DFT results

When a copper-on-zinc substitution paired with a sulfur-on-oxygen substitution (Cu_Zn–S_O) in B4 zinc oxide (charge +2, spin 1/2, about C1 symmetry) is calculated with PBEsol on HSE06 geometries, the integrated spin density summed over all Cu sites is 0.37 electrons, the integrated spin density summed over all O sites is 0.33 electrons, the integrated spin density summed over all S sites is 0.22 electrons and the integrated spin density summed over all Zn sites is 0.08 electrons.
When S on O's site next to interstitial Cu in α-quartz SiO2 (P3221) (charge 0, spin 1/2, about C1 symmetry) is calculated with PBEsol on HSE06 geometries (remark: this charge is never the stable one), the integrated spin density summed over all Cu sites is 0.32 electrons, the integrated spin density summed over all O sites is 0.26 electrons, the integrated spin density summed over all S sites is 0.23 electrons and the integrated spin density summed over all Si sites is 0.20 electrons.
When a copper-on-hafnium substitution (Cu_Hf) in hafnon (hafnium silicate) (charge -2, spin 1/2, about C2v symmetry) is calculated with DD-PBE0 on HSE06 geometries, the integrated spin density summed over all Cu sites is 0.86 electrons, the integrated spin density summed over all Hf sites is 0.00 electrons, the integrated spin density summed over all O sites is 0.13 electrons and the integrated spin density summed over all Si sites is 0.01 electrons.